Computed values

At the PBEsol on HSE06 geometries level, a complex of a fluorine-for-carbon substitution and a nitrogen-for-carbon substitution (FC–NC) in 4H-SiC (4H polytype, charge -1, spin 1/2, on the hexagonal site of C and the quasi-cubic site of C, about C1 symmetry, nucleus: C with 4 Si at 1.88 to 1.93 Å, 1.93 Å from the atom with the most spin) shows an isotropic HFCC for ¹³C of 19.5 MHz, an anisotropic ¹³C HFC A$_{aniso}$ (A∥ = A$_{iso}$ + 2A_aniso) of 2.59 MHz and a net spin within the atom's Voronoi cell of 0.037 electrons.